First-principles data

With r²SCAN, we obtain for iridium (space group Fm-3m) (tensile axis ∥ [210], all other σij = 0) (remark: past the first instability in r2SCAN) a shortest Ir-Ir distance (among the unstrained crystal's neighbours, at the highest stress) of 2.69 Å and a longest Ir-Ir distance (among the unstrained crystal's neighbours, at the highest stress) of 2.97 Å.